First-principles data

An In atom (bonded to 5 O at 2.05 to 2.29 Å) in amorphous In-Ga-Zn oxide (In:Ga:Zn = 2:1:2) (defect-free, quenched sample 1) was studied in r²SCAN (remark: such values missed their lab check, which had only other elements; a learned potential made the glass), where its C_Q(¹¹⁵In) equals -164 MHz and its asymmetry ηQ of the quadrupole coupling tensor equals 0.59. An In atom (bonded to 6 O; 3.36 Å from the defect) at interstitial H (charge -1; as H on metal; nearest metals In at 1.9 Å, In at 2.0 Å, Ga at 2.8 Å, Ga at 3.2 Å and In at 3.4 Å) in indium gallium oxide (amorphous, 3 In per 1 Ga) was studied in r²SCAN (remark: such values missed their lab check, which had only other elements; a learned potential made the glass; usually not the lowest form at this charge), where its C_Q(¹¹⁵In) equals 159 MHz and its asymmetry ηQ of the quadrupole coupling tensor equals 0.73. Within HSE06 on r2SCAN geometries, an In atom (bonded to 5 O and 1 H; to 6 O without the defect; 1.89 Å from the defect) at an O vacancy holding two H (charge 0; as two H on metals; the missing O was bonded to 1 In, 1 Ga and 1 Zn; nearest metals Zn at 1.5 Å, Ga at 2.0 Å, In at 2.2 Å, Ga at 2.8 Å and Zn at 3.7 Å) in In-Ga-Zn oxide (amorphous, 2:1:1 metal atomic ratio) (remark: such values missed their lab check, which had only other elements; a learned potential made the glass) is found to have a C_Q(¹¹⁵In) of 172 MHz. An In atom (with a share of the trapped electrons; neighbours O at 2.22, 2.30, 2.31 and 2.42 Å; nearest metal Ga at 2.57 Å; 2.07 Å from the defect) at an O vacancy holding one H (charge -1; as H on metal; the missing O was bonded to 2 In, 1 Ga and 1 Zn; nearest metals Ga at 1.9 Å, Zn at 1.9 Å, In at 2.1 Å, In at 2.3 Å and In at 3.7 Å) in In-Ga-Zn oxide (amorphous, 3:1:2 metal atomic ratio) was studied in r²SCAN (remark: such values missed their lab check, which had only other elements; a learned potential made the glass; metals trap two of the electrons, and in HSE06 such forms are almost never as stable as charge +1), where its C_Q(¹¹⁵In) equals -296 MHz and its asymmetry ηQ of the quadrupole coupling tensor equals 0.38. An In atom (bonded to 5 O; 2.70 Å from the defect) at interstitial H (charge +1; as a hydroxyl; nearest metals Zn at 2.4 Å, Zn at 2.6 Å, Zn at 2.6 Å, In at 2.7 Å and Zn at 2.8 Å) in amorphous In-Zn oxide (In:Zn = 1:2) was studied in HSE06 on r2SCAN geometries (remark: such values missed their lab check, which had only other elements; a learned potential made the glass), where its C_Q(¹¹⁵In) equals -300 MHz. Within HSE06 on r2SCAN geometries, an In atom (bonded to 4 O and 1 H; to 5 O without the defect; 2.20 Å from the defect) at an O vacancy holding one H (charge +1; as H on metal; the missing O was bonded to 1 In and 3 Zn; nearest metals Zn at 1.7 Å, Zn at 1.9 Å, In at 2.2 Å, Zn at 2.5 Å and Ga at 3.6 Å) in In-Ga-Zn oxide (amorphous, 1:1:4 metal atomic ratio) (remark: such values missed their lab check, which had only other elements; a learned potential made the glass) is found to have a C_Q(¹¹⁵In) of -254 MHz. Within HSE06 on r2SCAN geometries, an In atom (bonded to 6 O at 2.12 to 2.36 Å) in In-Ga-Zn oxide (amorphous, 3:1:1 metal atomic ratio) (undefected host, quenched structure no. 3) (remark: such values missed their lab check, which had only other elements; a learned potential made the glass) is found to have a C_Q(¹¹⁵In) of -223 MHz. An In atom (bonded to 5 O; 2.49 Å from the defect) at interstitial H (charge -1; as a hydroxyl; nearest metals Ga at 2.4 Å, In at 2.5 Å, In at 2.8 Å, Ga at 2.9 Å and Ga at 3.0 Å) in indium gallium oxide (amorphous, 1 In per 2 Ga) was studied in r²SCAN (remark: such values missed their lab check, which had only other elements; a learned potential made the glass; it may ionize in a larger cell; metals trap two of the electrons, and in HSE06 such forms are almost never as stable as charge +1), where its C_Q(¹¹⁵In) equals -339 MHz and its asymmetry ηQ of the quadrupole coupling tensor equals 0.66.